Computed values

Within BLYP, Pb1 S1 Se1 Zn1 (space group R3m, No. 160) (remark: doubtful) is found to have a me* of 0.31 mₑ. Within PBE+D3(BJ), O1 Se1 Sr2 (space group R-3m, No. 166) (on the lattice of Sr2OTe) is found to have a me* of 0.27 mₑ. Within optB88-vdW, NbAsO5 (space group Cc) is found to have a me* of 0.78 mₑ. A sheet of CdI2 (cadmium iodide) was studied in PBE, where its me* equals 0.50 mₑ. Within PBEsol, cubic CsSnBr3 (space group Pm-3m) is found to have a me* of 0.09 mₑ. rock-salt silver chloride (+1% biaxial strain in the (001) plane) was studied in PBEsol, where its me* equals 0.25 mₑ. Experiment gives unstrained AgCl (Fm-3m) an electron mass of 0.43 m_e (polaron). Within LDA, Ge1 O6 Si2 (space group C222, No. 21) (+2% biaxial strain in the (001) plane) is found to have a me* of 0.54 mₑ. Within SCAN, magnesiochromite (magnesium chromite) (-2.4% uniaxial strain along [111]) (remark: not the ground state) is found to have a me* of 1.02 mₑ. rutile-type calcium chloride (at 6 GPa) was studied in PBEsol, where its me* equals 0.81 mₑ. In1 O3 Sc1 (space group R32, No. 155) was studied in WC, where its me* equals 0.34 mₑ. c-boron nitride was studied in revPBE, where its me* equals 0.39 mₑ. Within LAK, SiGeP2O (space group P21) (+1.5% biaxial strain in the (010) plane) is found to have a me* of 0.46 mₑ. Within rev-vdW-DF2, Ge3 Se2 Sn1 Te2 (space group Pm, No. 6) (remark: doubtful: the gap is so narrow that the bands may be inverted) is found to have a me* of 0.23 mₑ. La2YLuO6 (space group P3m1) (+0.5% uniaxial strain along [11-20]) was studied in PBE (remark: doubtful), where its me* equals 1.65 mₑ. Within PBEsol, Al2 N4 Sc1 Y1 (space group Fmmm, No. 69) is found to have a me* of 0.37 mₑ. Within rev-vdW-DF2, Ba2 O6 Ti1 Zr1 (space group Amm2, No. 38) (+1.5% biaxial strain in the (001) plane) is found to have a me* of 0.75 mₑ. Within RPBE, Au1 O2 Sc1 (space group P6_3/mmc, No. 194) (+3% biaxial strain in the (0001) plane) is found to have a me* of 0.58 mₑ. Within r²SCAN, CSiO4 (space group F222) is found to have a me* of 0.56 mₑ. Within SCAN, Li2ZrF6 (space group P-31m) (remark: doubtful) is found to have a me* of 4.49 mₑ. Within r²SCAN, As3 In4 P1 (space group R3m, No. 160) (remark: doubtful: the gap is so narrow that the bands may be inverted) is found to have a me* of 0.02 mₑ. Within PBE+D3(BJ), As1 Cl1 Cu1 Ga1 (space group I2_12_12_1, No. 24) (remark: doubtful: the gap is so narrow that the bands may be inverted) is found to have a me* of 0.08 mₑ. Al5 In1 P6 (space group Cm, No. 8) was studied in revPBE (remark: doubtful), where its me* equals 0.34 mₑ. Within AM05, As2 F12 K1 Rb1 (space group P-1, No. 2) (on the lattice of CsKAs2F12) is found to have a me* of 0.93 mₑ. orthorhombic silicon diselenide was studied in PBE+D3, where its me* equals 0.71 mₑ.